DD-PBE0 predicts that a peroxide O-O dimer (self-trapped holes, defect charge +2) in amorphous Ga-Zn-O (5:1 Ga:Zn) (on atoms within a few Å of an O site at the top of the valence band, originally bonded to Ga at 1.90 Å, Ga at 1.90 Å, Zn at 2.07 Å, Ga at 2.29 Å, Fermi level at the conduction band minimum, against the perfect film) (remark: a learned potential made the glass; not checked against measurements, and a related check on crystals missed; one site in one model) has a charged-state formation energy (q = +2) of 5.98 eV.

scalar-relativistic CCSD(T) predicts that the He–Hf pair (neutral atoms, isolated) (lowest electronic state found, head-on collision, by centre-of-mass energy) (remark: not checked against measurements) has a closest-approach distance at 300 eV of 0.4669 angstrom, a closest-approach distance at 1000 eV of 0.2947 angstrom and a closest-approach distance at 3000 eV of 0.1816 angstrom.

HSE06 predicts that P on Si's site next to a vacancy of O in α-quartz SiO2 (P3221) (charge 0, spin 1/2, about C1 symmetry, nucleus: O with 2 Si at 1.62 to 1.64 Å, 1.64 Å from the atom with the most spin) has a p-projected spin magnetization within the atom's PAW sphere of 0.013 electrons.

rev-vdW-DF2 on r²SCAN+rVV10 geometries predicts that the reaction Si-CH3 + H2 → Si-H + CH4 of one molecule with one Si-CH3 bond in amorphous carbon-doped silicon oxide (SiCOH) with a methyl/Si molar ratio of unity (represented by Si₂₂C₂₂O₃₃H₆₆) (at one 1.84 Å bond picked as typical, with the attacked Si bonded to 3 O and 1 C, and the leaving C to 3 H and 1 Si at angles of 111°, 111° and 111° to the bond) (remark: not checked against measurements; the glass is a bond-switching model) has an E(pre-reaction complex) − E(empty glass) − E(free molecule) of -0.12 eV.